LDA run on TiReSSe3 in P3m1, trigonal (remark: doubtful: it includes the strain energy of another functional's geometry) finished: E_form = -0.66 eV atom⁻¹